formula & space group & case & theory & shortest O-Rh interatomic distance [Å] \\
\hline
Rh & #225 & Al_Rh + O_i defect complex, supercell: 108 sites, separation: 1.76 Å, shared host neighbors: none, Rh neighbors of O: 3 & DFT (r2SCAN) & 1.95 \\